{"formula": "chalcopyrite AgInS2", "sg": "I-42d", "case": "W on Ag's site", "xc": "r2SCAN, against HSE06's band edges", "deepest defect energy level (above the VBM or below the CBM, whichever is closer) [eV]": 0.52, "defect-related photoluminescence (PL) peak energy [eV]": 0.81, "classical barrier for nonradiative carrier capture [eV]": 1.21}
{"formula": "Li2ZrBr6", "sg": "P-31m", "xc": "hybrid DFT (HSE06)", "calculated min. direct gap [eV]": 3.87, "calculated fundamental gap including spin–orbit effects [eV]": 3.63}
{"formula": "Cd4BeTe5 (cadmium beryllium telluride)", "sg": "I-4, no. 82", "xc": "DFT (r2SCAN)", "ρ_calc [g/cm3]": 5.65, "formation energy ΔEcp relative to the most competing phases [meV/atom]": 14, "atomization energy per atom [eV atom⁻¹]": 2.48}
{"formula": "BaAu2As4 (barium gold arsenide)", "sg": "Fddd, no. 70", "case": "(013) face", "xc": "DFT (r2SCAN)", "γ_surf [J m⁻²]": 0.50}
{"formula": "In2AsP", "sg": "P-4m2", "xc": "r2SCAN+rVV10", "ρ_calc [g/cm3]": 5.20, "formation energy ΔEcp relative to the most competing phases [meV/atom]": 5, "atomization energy per atom [eV atom⁻¹]": 3.33}
{"formula": "PrZrO2N", "sg": "P21/c, no. 14", "xc": "hybrid DFT (HSE06)", "remark": "4f levels left out", "calculated Eg [eV]": 3.20}
{"formula": "Mn2Al", "sg": "I4/mmm", "xc": "DFT (r2SCAN)", "elongation of the equilibrium crystal shape": 1.07, "degree of flatness of the equilibrium particle shape": 1, "area-weighted mean surface energy from the Wulff construction [J m⁻²]": 1.55, "energy of formation for a particle 5 nanometres in size [eV atom⁻¹]": -0.022, "Wulff shape sphericity Ψ": 0.91, "proportion of the equilibrium crystal habit covered by {001} faces [%]": 1.4}
{"formula": "Nb3Ni2Si (niobium nickel silicide)", "sg": "Fd-3m, no. 227", "case": "(111) face", "xc": "DFT (r2SCAN)", "remark": "on the NbNi side of (111), with the saddle 0.87 eV below the gas", "activation barrier Ea for dissociative adsorption of H2O(g) calculated with the r2SCAN functional [eV]": 0.00}